Calculated properties

[PBE0-1/3] HfZr3S7Se (space group No. 156), neutral Se antisite on the S site (Se_{S}) (site 3 of 7), 36 atoms per supercell: theoretical largest energy gap near the Fermi level = 2.477 eV, theoretical ε(lowest unoccupied) − ε(highest occupied) = 2.477 eV
[r2SCAN] Mg3Pt7(100) slab (space group No. 12), thickness t = 20.8 Å: workfunction = 4.12 eV
[LDA] MgZn2Te3 (space group No. 4): theoretical largest energy gap near the Fermi level = 1.483 eV, theoretical ε(lowest unoccupied) − ε(highest occupied) = 1.483 eV
[r2SCAN] Cs2PdAuO4 (space group Amm2), (010) surface, 5.2 Å film: N(E) within ~0.2 eV of E_F = 0.723 states/eV per atom